First-principles data

compound  space group  functional  result
GdTa4O12  Pm  r²SCAN  elastic stiffness constant C44 54.8 GPa; elastic stiffness constant C55 118 GPa; elastic stiffness constant C66 52.0 GPa; elastic stiffness constant C15 -12.0 GPa; elastic stiffness constant C25 -6.4 GPa; elastic stiffness constant C35 -30.0 GPa
TlAgMgF6  P42nm  r²SCAN  calculated VBM–CBM gap 0.79 eV
CaPdSn2  Cmcm  r²SCAN  bulk modulus 65 GPa
Rb4U3O8(AsO4)2  P2_1/m  r²SCAN  rubidium 4p occupation number per atom 6.0; rubidium 4p band centre (filled states only, valence band top at zero) -8.78 eV; uranium 6d occupation number per atom 1.7; uranium 6d band centre (filled states only, valence band top at zero) -3.26 eV; uranium 5f occupation number per atom 2.5; uranium 5f band centre (filled states only, valence band top at zero) -1.80 eV